formula	case	theory	remark	intrinsic activation energy of the surface step, from the adsorbed reactant [eV]	Ea,rev (from separately adsorbed products) [eV]
the reaction HCOOH* → HCO* + OH* on Rh(211) precovered with 1.7 hfac per nm²	1.78 nm² cell, hfac: hexafluoroacetylacetonate	r²SCAN+rVV10//rev-vdW-DF2	the same calculation in rev-vdW-DF2 missed its lab check on clean surfaces' barriers; the layer has a lower arrangement that the search missed; the search may have missed a lower arrangement of the layer; the slab's lower magnetic state isn't used	0.79	1.30